DFT results

When a surface Hf atom (bonded to 6 O, and to O of the adsorbate; 1.9 Å below the adsorbate-free surface's top heavy atom; one of 4 alike) beside intact adsorbed Cr(CO)6 on surface-hydroxylated m-HfO₂(1̄11) (2.3 OH_t and 2.3 OH_br per nm²) (coverage 0.76 per nm²) is calculated with r2SCAN on r2SCAN+rVV10 geometries (remark: a bond of the surface opens; less sure, as electrons probably drifted into a level that the hole pulls down), the Bader charge of Hf (with the core hole, counting its charge) is 2.80 e.
We ran r2SCAN on an extra Hf atom in amorphous NbN (relaxed from the largest voids, mean over sites) (remark: a learned potential made the glass) and found that its Bader charge of Hf (at rest) is 2.00 e, its Bader volume of Hf (at rest) is 11.5 Å³, its magnetic moment of Hf (at rest) is 0 μB and its distance from Hf to its nearest atom (at rest) is 2.13 Å.
We ran r2SCAN on r2SCAN+rVV10 geometries on a Hf atom (bonded to 4 Cl, and to As of the surface) of intact adsorbed HfCl4 on bare, unpassivated (110) In₀.₅Ga₀.₅As (coverage 0.69 per nm²) (remark: the alloy is an ordered stand-in) and found that its Bader charge of Hf (ground state) is 2.25 e.
When a pair made of a vacant O site and a La-on-Zr substitution in ordered Hf₀.₅Zr₀.₅O₂ (space group Pc) (polar orthorhombic phase, Hf and Zr in alternate (001) planes, charge -1, on the O site with 2 Zr at 2.04 to 2.16 Å and 1 Hf at 2.13 Å, atom: Hf with 6 O at 2.05 to 2.26 Å, 2.2 Å from the defect) is calculated with r2SCAN (remark: the vacancy's electrons may be shared out unevenly), the Bader charge of Hf (ground state) is 2.15 e and the change in the Bader charge of Hf (from the perfect crystal) is -0.51 e.
When a Hf-on-Al substitution in IrAl (space group Pm3̄m) is calculated with r2SCAN, the Bader charge of Hf is 1.81 e, the magnetic moment of Hf is 0 μB, the relaxation volume is 9.5 Å³, the shortest Hf-Ir distance is 2.66 Å and the shortest Hf-Al distance is 3.02 Å.
When a Hf atom (in C6H18HfN3; bonded to 3 N, and to C of the surface) of the adsorbed product of the step C-H* + Hf(NMe2)4 → C-Hf(NMe2)3* + HNMe2 on diamond(111), with one H on each top C atom (coverage 1.14 per nm²) is calculated with r2SCAN on r2SCAN+rVV10 geometries (remark: the product may have lower forms; less sure, as electrons probably drifted into a level that the hole pulls down), the Bader charge of Hf (with the core hole, counting its charge) is 2.18 e and the adsorbate's gain of Bader electrons with the core hole (which overstates the charge transfer) is 0.37.
When a Hf atom (in C12H33HfN4, which has no bond to the surface; bonded to 4 N) of reacted Hf(NEtMe)4 (turned into C12H33HfN4 (with H from the slab, with no bond to the surface)) on 1 ML H(fcc)/Ru(0001) (coverage 0.63 per nm²) is calculated with r2SCAN on r2SCAN+rVV10 geometries (remark: other products may be lower; a charge-transfer final state, so the main line may lie higher), the Bader charge of Hf (with the core hole, counting its charge) is 2.13 e and the adsorbate's gain of Bader electrons with the core hole (which overstates the charge transfer) is 0.71.
When a Hf atom (bonded to 3 N and 5 C) of intact adsorbed HfCp(NMe2)3 on bare Pt(111) surface (coverage 0.94 per nm²) is calculated with r2SCAN on r2SCAN+rVV10 geometries, the Bader charge of Hf (ground state) is 2.24 e, the Bader charge of Hf (with the core hole, counting its charge) is 2.03 e and the adsorbate's gain of Bader electrons with the core hole (which overstates the charge transfer) is 0.93.
When a Hf atom (bonded to 4 Cl, and to 2 Ge of the surface) of intact adsorbed HfCl4 on uncovered (100) face of Si₀.₅Ge₀.₅, reconstructed into asymmetric dimers with primitive (2×2) periodicity (coverage 0.82 per nm²) is calculated with r2SCAN on r2SCAN+rVV10 geometries (remark: one random arrangement of the alloy; less sure, as electrons probably drifted into a level that the hole pulls down), the Bader charge of Hf (with the core hole, counting its charge) is 2.02 e and the adsorbate's gain of Bader electrons with the core hole (which overstates the charge transfer) is 0.70.
We ran r2SCAN on r2SCAN+rVV10 geometries on a Hf atom (bonded to O, H and 11 C, and to Mo of the surface) of intact adsorbed Hf(MeCp)2Me(OMe) on bare Mo(110) surface (coverage 0.65 per nm²) (remark: partly dissociated, with a bond stretched by over 18%; at best metastable, as a reacted form is lower) and found that its Bader charge of Hf (ground state) is 2.00 e, its Bader charge of Hf (with the core hole, counting its charge) is 1.68 e and its adsorbate's gain of Bader electrons with the core hole (which overstates the charge transfer) is 1.03.
When one Hf atom on free-standing monolayer 1H-MoSe2 with O in place of one Se of the upper face (where it lands from below) is calculated with r2SCAN+rVV10, the Bader charge of Hf is 1.42 e, the Hirshfeld moment of Hf is 0.44 μB, the net spin moment is 2 μB, the shortest Hf-Se distance is 2.39 Å and the shortest Hf-Mo distance is 2.71 Å.
When a Hf atom (bonded to 5 O at 2.03 to 2.29 Å and 1 N at 2.14 Å; bonded to the added N; 3.0 Å into the amorphous HfO2 from the electrode's outer plane) at N on O's site (2.1 Å into the amorphous HfO2 from the electrode's outer plane) in a stack of sandwich of non-crystalline HfO₂ between TaN(001) slabs (oxygen content raised by 4.8 atoms per nm²) is calculated with r2SCAN (remark: one small model of the interface; the stack has a lower, rebuilt form; includes a wider rearrangement of the stack), the Bader charge of Hf (ground state) is 2.67 e and the gain of electrons on the atom with a core hole (in the bands within about 1 eV of the Fermi level) is 0.33.